Computed values

Q: What does GGA-PBEsol give for Cr4ZrN5 (112) in I4/m?
A: The surface energy per unit area is 1.7 J/m².

Task: estimate the r²SCAN result for BiScO3 in Pnma.
Answer: K0 92 GPa

Q: What does LAK give for Sc2NbN3 in I4/mmm?
A: The magnetic moment per atom is 0.0 μ_B/atom.

Task: estimate the r²SCAN result for HfTi4N5 in P63/mmc.
Answer: heat of formation -1.9 eV atom⁻¹

Q: What does HSE06 give for KAgSc2V4O14 in P21?
A: The calculated band-gap energy is 4.4 eV.

Task: estimate the r²SCAN result for Ti2BC in C2/m.
Answer: mass density 4.58 g cm⁻³, decomposition energy ΔEd (compound minus competing phases) 19 meV/atom, cohesive energy of the solid 6.76 eV atom⁻¹ and DOS at the Fermi level 0.29 per eV per atom

Task: estimate the r2SCAN+rVV10 result for Ta2WMo2O14 in P-1.
Answer: K0 34 GPa

Q: What does r²SCAN give for Nd16O25 in R3 (remark: 4f moments left out; the magnetic order is undecided)?
A: The maximum local magnetic moment is 0.79 μB, the saturation magnetic polarisation Js is 0.03 T and the energy advantage of parallel spin alignment over the best alternative arrangement is 3 meV per magnetic atom.